First-principles data

| Compound | Symmetry | Case | Theory | Remark | Result |
|---|---|---|---|---|---|
| triclinic GeSiS2Se2 | P1, #1 | P1 order with 58% unlike pairs | optB88-vdW | doubtful | hole mass (harmonic mean over directions) 1.289 m_e |
| rhombohedral BaB2ZrO6 | R-3, #148 | -3% biaxial strain in the (0001) plane, other dimensions held | PBEsol | doubtful | hole mass (harmonic mean over directions) 7.951 m_e; energy relative to the unstrained cell 25.25 meV/atom |
| tetragonal K2TaNbO6 | P4mm, #99 | +2% biaxial strain in the (001) plane, other dimensions held | vdW-DF-C09 | doubtful | hole mass (harmonic mean over directions) 1.473 m_e |
| rhombohedral In8TeSSe6 | R3m, #160 | - | r2SCAN+D3(BJ) | - | hole mass (harmonic mean over directions) 0.207 m_e |